DFT results

DFT (PBEsol) run on ordered LiInSe0.5S1.5 [C2] finished: lowest Γ-point phonon frequency excluding acoustic modes (imaginary reported as negative) = 74.23 1/cm, average ε∞ = 5.383, mean long-wavelength refractive index = 2.320